First-principles data

α-Al2O3(0001)-supported Sn_5 cluster (bare support), most stable three-dimensional or standing geometry
functional: r2SCAN+rVV10
shortest Sn-Sn bond length in the cluster: 2.76 Å
shortest distance to a surface O atom: 2.22 Å
sum of the Bader charges of the cluster atoms: 0.12 e
sum of the Hirshfeld spin moments of the cluster atoms: 0.0 μ_B
cluster–support adhesion energy, E_adh (gas-phase cluster fixed in the adsorbed geometry as reference, positive for binding): 3.55 eV

Sn_5 supported on non-terminated Si(100) with a p(2×2) buckled-dimer structure, energetically preferred flat adsorption geometry
functional: r2SCAN+rVV10
remark: the flat form isn't level
shortest Sn-Sn bond length in the cluster: 2.95 Å
shortest distance to a surface Si atom: 2.65 Å
sum of the Hirshfeld spin moments of the cluster atoms: 0.0 μ_B
cluster–support adhesion energy, E_adh (gas-phase cluster fixed in the adsorbed geometry as reference, positive for binding): 11.55 eV